Calculated properties

At the DFT-LDA level, a rutile cell of 16 TiO$_2$ formula units in which 1 Ga and 1 V occupy Ti sites (lowest arrangement found, stress-free, space group Cm, the ideal rutile cell's axes a ≤ b) (remark: not checked against measurements; the cell is polar, so this may be a frozen ferroelectric's response; undoped rutile TiO2 comes out much too soft; includes local shifts around the defects) shows an ionic polarization from formal charges of 7.6 μC/cm².
According to DFT-LDA, anatase TiO$_2$:Sc,Cl (1 Sc replacing Ti, 1 Cl replacing O, 16-formula-unit cell) (lowest arrangement found, stress-free, space group Pm, the ideal anatase cell's axes a ≤ b) (remark: not checked against measurements; the cell is polar, so this may be a frozen ferroelectric's response; includes local shifts around the defects) has an ionic polarization from formal charges of 5.1 μC/cm².